Computed values

PET-OMAD-S (machine-learned potential) gives Mg2CdAsP [Pmm2] (-3.6% uniaxial strain along [010]) a cell volume per atom of 20.0 Å^3/atom.
DFT-PBEsol predicts that CuF₈Ir [Imm2] (-1.5% uniaxial strain along [100]) has a maximum first-shell Ir–neighbour separation r_max of 1.925 Å and a mean ε_trans of 0.412 %.
PBE+D3(BJ) predicts that ordered TiS₁.₅Se₀.₅ [P3m1] (on the lattice of Mo2S3Se) has a DOS near E_F (about ±0.2 eV) of 0.370 states/eV per atom.
SevenNet-0 (machine-learned potential) predicts that ordered Ta₀.₈Nb₀.₂C [R-3m] (+3% biaxial strain in the (0001) plane) has a strain energy per atom of 24.65 meV atom⁻¹ and an average in-plane stress (tensile positive) of 11.65 GPa.
PBE+D3(BJ) predicts that Ag₂LiSb [Fm-3m] has a cell volume per atom of 18.2 Å^3/atom.
DFT-PBEsol gives Ge7Si5 [Cm] (-3.6% biaxial strain in the (001) plane, other dimensions held) an average nearest-neighbor distance of 2.330 Å, a minimum distance from Ge to its nearest neighbors of 2.336 Å and a maximum first-shell Ge–neighbour separation r_max of 2.416 Å.
DFT (LDA) predicts that ordered SnS₁.₅Se₀.₅ [Pm] (+1% biaxial strain in the (100) plane) has a cell volume per atom of 22.7 Å^3/atom.
DFT-PBEsol gives F₆HgPt [R-3m] (remark: doubtful) a density of 6.933 g/cc, a length of lattice vector a of 8.122 Å and an average distance from the Hg site to its 12 nearest neighbors of 2.819 Å. Measurements on F6HgPt (LiSbF6 type, R-3) find a density of 7.55 g/cm³ (powder).
DFT-PBE predicts that O₄VW [Cmmm] (-2.4% uniaxial strain along [100]) has a DOS near E_F (about ±0.2 eV) of 0.466 states/eV per atom, a spin polarisation of the electronic states near the Fermi level of 67.26 %, a largest local magnetic moment (spin contribution) of 1.692 μ_B, a strain energy per atom of 10.32 meV atom⁻¹ and a stress along the uniaxial loading direction (positive for tension) of -12.30 GPa.
PBE+D3(BJ) gives P2Se5 [Fdd2] a calculated lowest direct bandgap of 0.502 eV.
DFT-r2SCAN predicts that MoW₂ [Cmme] (+1.2% biaxial strain in the (001) plane) has a maximum first-shell W–neighbour separation r_max of 2.781 Å and a strain perpendicular to the (001) plane of -0.944 %.
DFT (LDA) predicts that B1 strontium telluride (-2.4% uniaxial strain along [001]) has a strain energy per atom of 6.734 meV atom⁻¹ and a stress along the uniaxial loading direction (positive for tension) of -2.660 GPa.
DFT (LDA) predicts that a freestanding sheet of PtS₂Se₂Zr (+0.75% biaxial strain in its plane) (remark: doubtful) has an E_vac − E_CBM of 5.16 eV.
DFT-r2SCAN predicts that As₂In₃Sb [P3m1] has a formation energy from the elements of -0.32 eV/atom.
rSCAN gives Ba₂O₆ScTa [P4/mmm] (+1% uniaxial strain along [100]) a cell volume per atom of 14.1 Å^3/atom.
DFT-PBE gives FeNiO2 [P3m1] a length of lattice vector a of 3.010 Å, a length of lattice vector c of 14.74 Å, a density of 6.311 g/cc and an average nearest-neighbor distance of 2.118 Å.